TaIrAs (Pnma) by r²SCAN => enthalpy of formation -0.3 eV/atom
RbAg₂FeV₂O₈ (P3̄) by r²SCAN+U => enthalpy of formation -1.8 eV/atom
Tl9CeTe6 (I4/m) by r²SCAN => enthalpy of formation -0.6 eV/atom
eta-carbide-type Mo₃Fe₂GeN by LDA => enthalpy of formation -0.4 eV/atom